DFT results

rhombohedral MgMnN2 in R-3m, #166; DFT (r2SCAN); gain of a non-collinear order over the lowest collinear one 1.5 meV per magnetic atom; gain of a non-collinear order with the crystal held 3.1 meV per magnetic atom; gain of a non-coplanar order over the lowest flat or collinear one 0.0 meV per magnetic atom; gain of the lowest order found, collinear or not, over the try's own 1.5 meV per magnetic atom; angle between the nearest spins that lie on no one line 120 °; net moment per magnetic atom with spins free to turn 0.00 μB
CGaMn2 MAX phase; DFT (r2SCAN); gain of a non-collinear order over the lowest collinear one 0.0 meV per magnetic atom; gain of a non-collinear order with the crystal held 0.0 meV per magnetic atom; gain of a non-coplanar order over the lowest flat or collinear one 0.0 meV per magnetic atom; gain of the lowest order found, collinear or not, over the try's own 0.0 meV per magnetic atom; net moment per magnetic atom with spins free to turn 0.00 μB; magnetisation with spins free to turn 0.00 T